the Zr₃RuO(110) surface in No. 63 (t_film = 9.4 Å) was studied in HSE12 (remark: doubtful: it includes the strain energy of another functional's geometry), where its E_surf equals 2.09 J/m^2.

the MnFe₂Ni₂(110) surface in No. 123 (t_film = 5.2 Å) was studied in HSE06 (remark: doubtful: it includes the strain energy of another functional's geometry), where its E_surf equals 1.67 J/m^2.

the TaNi₄P₂(001) surface in No. 136 (t_film = 3.5 Å) was studied in r²SCAN, where its E_surf equals 2.03 J/m^2.

Within HISS, the LaYPt₂(010) surface in No. 38 (t_film = 5.7 Å) (remark: doubtful: it includes the strain energy of another functional's geometry) is found to have an E_surf of 1.30 J/m^2.

the AgIn₈(101) surface in No. 139 (t_film = 8.2 Å) was studied in PET-MAD-S 1.6 (machine-learned potential) (remark: doubtful: the cells may differ in a second way, such as a distortion that only some of them made, so their differences needn't come from the stated change), where its E_surf equals 0.40 J/m^2.

Within PBEsol, the BaPtZn₃(100) surface in No. 107 (t_film = 4.4 Å) (remark: doubtful: the cells may differ in a second way, such as a distortion that only some of them made, so their differences needn't come from the stated change) is found to have an E_surf of 0.77 J/m^2.

The (010) surface of Sc4ZrN5 in Immm (8.9 Å film) was studied in HSE12s (remark: doubtful: it includes the strain energy of another functional's geometry), where its E_surf equals 1.47 J/m^2.

the Ti₃Co₅Al₂(110) surface in No. 123 (t_film = 6.2 Å) was studied in r²SCAN+rVV10 (remark: doubtful: it includes the strain energy of another functional's geometry), where its E_surf equals 2.56 J/m^2.